DFT results

GaTiGe in Cmcm
functional: r2SCAN+rVV10
heat of formation: -0.48 eV per atom

Y5Si3N9 in Cmce
functional: DFT-HSE06
heat of formation: -1.50 eV per atom

SnY2Se in Cmcm
functional: DFT-r2SCAN
heat of formation: -1.43 eV per atom

orthorhombic InYO3
functional: r2SCAN+rVV10
heat of formation: -2.88 eV per atom